Computed values

When In₂Bi (#194) is calculated with DFT (r2SCAN), the B_0 is 41 GPa.

When Zr₂WRe₃ (#194) is calculated with DFT (PBE), the B_0 is 242 GPa.

When Sm₂MnN₃ (#71) is calculated with DFT (PBE), the B_0 is 159 GPa.

We ran DFT (PBE) on delafossite CoPdO₂ (#166) and found that its B_0 is 202 GPa. Measurements on it find a bulk modulus of 224 GPa (delafossite, 3rd-order Birch-Murnaghan fit, high-pressure XRD).